## TiSn₃C₄ [P3m1]
r²SCAN results
calculated Eg (direct): 1.940 eV

## Sr2Zn2In2Cd3Ga [C2]
rev-vdW-DF2 results
cell volume per atom: 25 Å³ per atom

## SrCu₂SiAs [I4mm]
GGA-PBEsol results
cell volume per atom: 17 Å³ per atom

## MgZn3Se4 [R3m]
r2SCAN+rVV10 results
calculated Eg: 1.9 eV

## Mg₆GeO₈ [Fm3̄m]
MACE-MPA-0 (machine-learned potential) results
cell volume per atom: 10 Å³ per atom

## Cd₂MgSeTe₂ [Cm]
r²SCAN results
remark: without LO-TO splitting
ω_max(Γ): 278 cm-1

## PdCu2In [P4/mmm]
HSE results
electronic density of states near the Fermi level (within about 0.2 eV): 0.302 states/eV per atom
mean carrier speed at the Fermi energy: 9.417 10⁵ m/s

## zinc-blende beryllium sulfide [F4̄3m]
WC results
cell volume per atom: 14 Å³ per atom

## GaSb₃Se₄Te₂ [R3m], +0.8% biaxial strain in the (0001) plane
rev-vdW-DF2 results
electronic density of states near the Fermi level (within about 0.2 eV): 0.086 states/eV per atom

## Nb₅Hf [C2/m], on the lattice of Nb5V
GGA-PBEsol results
minimum optical phonon frequency ω_min at the Γ point (imaginary modes negative): 105.0 cm-1

## Ga₂SeS [R3m], -0.5% uniaxial strain along [1-100]
rVV10 results
minimum optical phonon frequency ω_min at the Γ point (imaginary modes negative): 20.80 cm-1

## CdAt₂ [R3̄m], at 0.5 GPa
r2SCAN+D3(BJ) results
remark: without LO-TO splitting
ω_max(Γ): 124 cm-1

## CdZnSSe [P6₃mc]
GGA-PBEsol results
remark: without LO-TO splitting
ω_max(Γ): 326 cm-1

## In₅N₂PAs₂ [R3m]
HSE results
electronic density of states near the Fermi level (within about 0.2 eV): 0.085 states/eV per atom

## HfZrNi₄B₄ [Cmmm]
HSE results
minimum optical phonon frequency ω_min at the Γ point (imaginary modes negative): 147.8 cm-1

## Sn₃S₂BrCl [Cm], on the lattice of Pb3S2BrCl
GGA-PBEsol results
remark: without LO-TO splitting
ω_max(Γ): 241 cm-1

## LiTlMoF6 [P312]
PET-OMat-S (machine-learned potential) results
remark: without LO-TO splitting
ω_max(Γ): 555 cm-1

## TaZr₂Te₆ [P3̄m1]
rVV10 results
cell volume per atom: 30 Å³ per atom

## SrAg₂SiTe₄ [I222]
PET-OMat-S (machine-learned potential) results
E_f: -0.5 eV atom⁻¹

## Pb₂Hg₂SeTe₃ [R3̄m]
r²SCAN results
density ρ: 8.807 g/cc
mean nearest-neighbour (NN) spacing: 3.081 Å
cell parameter a: 4.402 Å
lattice parameter c: 43.05 Å
⟨dNN⟩ (Hg site, 6-fold coordination): 3.018 Å

## MgYNS [P4/mmm]
WC results
hole eff. mass (directional harmonic avg.): 0.334 m_e

## Ge₁₁Si₅ [P3m1]
GGA-PBEsol results
minimum optical phonon frequency ω_min at the Γ point (imaginary modes negative): 33.61 cm-1
mean phonon thermal conductivity κph at a temperature of 300 K: 29.63 W/mK
κ_lat ⊥ c at room temperature: 35.32 W/mK
κL,c(300 K): 18.25 W/mK
directionally averaged lattice thermal conductivity at room temperature without isotope scattering: 32.49 W/mK

## TiIrMgAl [F4̄3m], on the lattice of TiIrZnAl
r²SCAN results
calculated Eg (direct): 1.567 eV

## LiInS₂ (lithium thioindate) [P4̄m2]
HSE results
calculated Eg: 3.0 eV
experiment: LiInS2 (Pna21): band gap = 3.57 eV (298 K)

## CaLaRu₂Sn₂ [P4mm]
r²SCAN results
minimum optical phonon frequency ω_min at the Γ point (imaginary modes negative): 80.82 cm-1

## KTlBr2 [P4/mmm]
HSE results
calculated Eg: 3.2 eV

## SnHfO₃ [Pm3̄m]
GGA-PBEsol results
average electron effective mass: 0.24 m_e

## MgZn₂O₃ [Pmm2]
SevenNet-l3i5 (machine-learned potential) results
E_f: -1.8 eV atom⁻¹

## ZnCd₄S₂Se₃ [R3m], +2% biaxial strain in the (0001) plane
HSE results
calculated Eg (direct): 1.551 eV
strain-induced change in total energy: 5.978 meV atom⁻¹
mean biaxial stress (tension positive): 1.783 GPa

## TaW₂MoN₄ [Pmm2]
r²SCAN results
electronic density of states near the Fermi level (within about 0.2 eV): 0.417 states/eV per atom

## In₇N₃Sb₄ [R3], at 2 GPa
PET-OMAD-S (machine-learned potential) results
cell volume per atom: 24 Å³ per atom

## Y3PdHg2 [P-3m1]
r2SCAN+SOC results
E_f: -0.7 eV atom⁻¹